Computed values

At the r2SCAN+U level, Ni9O14 in R3 shows a shear modulus G of 90 GPa and a Young modulus of 234 GPa.
At the r2SCAN meta-GGA level, ZnSc2O4 in Fd-3m shows a density of 4.38 g cm⁻³, an E_compound − E_competing phases of 41 meV atom⁻¹ and a crystal binding energy relative to isolated atoms of 6.17 eV atom⁻¹.
According to Boltzmann equation in PET-MAD, on a structure that the potential relaxed and DFT didn't, V2Mg2BaO8 in I4_1/acd (temperature: 600) has a relative weight of the Wigner coherence term in κ_lat at 600 K (BTE with an ML interatomic potential) of 43.00 %, a fraction of the scattering of heat-carrying phonons arising from four-phonon (4ph) processes at 600 K in a Boltzmann transport calculation with a machine learning interatomic potential (MLIP) of 6.8 %, a phonon mean free path at which the normalized cumulative κ_L reaches 0.5 (BTE with an MLFF, T = 600 K) of 8.4 nm, a κ_ph(600 K) along a from Boltzmann transport with a machine-learned force field of 1.61 W/m-K, a MLIP-BTE κ_l ∥ b at 600 K of 1.61 W/m-K and a lattice thermal conductivity along [001] at 600 K obtained by solving the BTE with MLIP force constants of 2.63 W/m-K.
At the HSE06 hybrid DFT level, Sb2S5 in P2_12_12 shows a calculated band-gap energy of 2.31 eV.